Simulation summary

Task: estimate the r2SCAN result for H in an interstitial position (H_{i}) in TiSi2 (Cmmm, No. 65).
Answer: binding energy of a single interstitial H atom -0.89 eV, relaxation volume of one H interstitial 3.2 Å3 and Δμ_tot of the cell upon incorporation of a single H atom 0.00 Bohr magnetons

Task: estimate the r2SCAN result for NiAl2 (Fm-3m).
Answer: average volume per atom 14.9 Å^3/atom

Q: What does r2SCAN+rVV10 give for Ra2P2S6 (P-1, No. 2)?
A: The rigidity modulus is 13 GPa and the Young's modulus E is 34 GPa.

Q: What does r2SCAN give for a (110) slab of Ni2ZnSi (P4/mmm, No. 123) (without spin polarization)?
A: The workfunction is 4.78 eV.